Computed values

compound	space group	system	theory	remark	result
monoclinic HfO2	P21/c	Mn on Hf's site, net spin 4 μB at charge -1 and 5 μB at charge -2	DFT (r2SCAN)	such values missed their lab check	Franck–Condon shift dFC in charge state -1, from the geometry of charge state -2 1.21 eV; SHR in charge state -1, from the geometry of charge state -2 28; effective phonon energy ħΩ in charge state -1, along the -1/-2 configuration coordinate 38 meV; Franck–Condon shift dFC in charge state -2, from the geometry of charge state -1 1.39 eV; SHR in charge state -2, from the geometry of charge state -1 37; effective phonon energy ħΩ in charge state -2, along the -1/-2 configuration coordinate 33 meV
β-silicon nitride	P6_3/m	Os-on-Si substitution, spin-polarized, total moment 1 μB at charge state -5 and 0 μB at charge state -6	DFT (r2SCAN)	an unsure charge correction; such values missed their lab check	Franck–Condon shift dFC in charge state -5, from the geometry of charge state -6 0.63 eV; SHR in charge state -5, from the geometry of charge state -6 11; effective phonon energy ħΩ in charge state -5, along the -5/-6 configuration coordinate 44 meV; Franck–Condon shift dFC in charge state -6, from the geometry of charge state -5 0.63 eV; SHR in charge state -6, from the geometry of charge state -5 11; effective phonon energy ħΩ in charge state -6, along the -5/-6 configuration coordinate 46 meV
diamond cubic silicon	-	substitutional Au impurity neighboring a F interstitial defect, spin-polarized, total moment 2 μB at charge state 0 and 1 μB at charge state -1	DD-r²SCAN	it has rearranged away from the named sites; the spin is unsure; such values missed their lab check	Franck–Condon shift dFC in charge state 0, from the geometry of charge state -1 0.22 eV; Franck–Condon shift dFC in charge state -1, from the geometry of charge state 0 0.18 eV
wurtzite gallium nitride	P6_3mc	Si-on-Ga substitution neighboring a missing N atom, overall spin moment 1 μB when the defect charge is +3, 0 μB when it is +2, metastable arrangement when it is +2	HISS	one charge is never the lowest (negative U); the pair isn't bound at some charges; such values missed their lab check	Franck–Condon shift dFC in charge state +3, from the geometry of charge state +2 1.03 eV; SHR in charge state +3, from the geometry of charge state +2 41; effective phonon energy ħΩ in charge state +3, along the +3/+2 configuration coordinate 23 meV; Franck–Condon shift dFC in charge state +2, from the geometry of charge state +3 1.09 eV; SHR in charge state +2, from the geometry of charge state +3 39; effective phonon energy ħΩ in charge state +2, along the +3/+2 configuration coordinate 25 meV
alpha-quartz silica	P3_221	As-on-Si substitution neighboring a missing O atom, spin-polarized, total moment 1 μB at charge state 0 and 0 μB at charge state -1	DFT (r2SCAN)	such values missed their lab check	Franck–Condon shift dFC in charge state 0, from the geometry of charge state -1 1.51 eV; SHR in charge state 0, from the geometry of charge state -1 53; effective phonon energy ħΩ in charge state 0, along the 0/-1 configuration coordinate 23 meV; Franck–Condon shift dFC in charge state -1, from the geometry of charge state 0 1.57 eV; SHR in charge state -1, from the geometry of charge state 0 52; effective phonon energy ħΩ in charge state -1, along the 0/-1 configuration coordinate 25 meV
3C-SiC	F-43m	Ni on Si's site, net spin 2 μB at charge 0 and 3 μB at charge -1	hybrid DFT (HSE06)	such values missed their lab check	Franck–Condon shift dFC in charge state 0, from the geometry of charge state -1 0.26 eV; SHR in charge state 0, from the geometry of charge state -1 3.7; effective phonon energy ħΩ in charge state 0, along the 0/-1 configuration coordinate 59 meV; Franck–Condon shift dFC in charge state -1, from the geometry of charge state 0 0.28 eV; SHR in charge state -1, from the geometry of charge state 0 3.8; effective phonon energy ħΩ in charge state -1, along the 0/-1 configuration coordinate 62 meV